First-principles data

PBEsol gives monoclinic BiTaO4(010) surface in Cm (3.9 Å slab) an electron affinity of 3.52 eV.

HSE06 predicts that hexagonal CaAuSb(11-20) surface in P63mc (4.6 Å slab) has an electron affinity of 3.17 eV.

r2SCAN gives substitutional Zr on the Lu site in hexagonal CsLuTe2 in P63/mmc (1/8 substitution) a net magnetic moment of the simulation cell (spin only) of 1 μB and a largest local spin magnetic moment μ_spin of 0.601 μB.

HSE06 gives monoclinic FePdSb4(010) surface in P21/c (6.4 Å slab) a calculated bandgap of 0.00 eV.

LDA gives substitutional Zn on the Ni site in tetragonal MoNi2Cu in P4/mmm (1/16 substitution) a DOS near EF (about ±0.4 eV) of 0.756 states/eV per atom.

r2SCAN predicts that substitutional Ce on the La site in trigonal LaAlWO6 in P312 (1/6 substitution) has a net magnetic moment of the simulation cell (spin only) of 1 μB and a largest local spin magnetic moment μ_spin of 0.960 μB.

N12 gives neutral O in an interstitial position in tetragonal Sc5Bi4Te in I4/m (30-atom cell, chemical potentials of the pure elements) (remark: doubtful: it includes the strain energy of another functional's geometry) a defect formation enthalpy ΔHf of -2.88 eV.

optPBE-vdW predicts that the (110) surface of ScAu2Zn in Fm-3m (4.6 Å film) has a DOS near EF (about ±0.2 eV) of 0.682 states/eV per atom.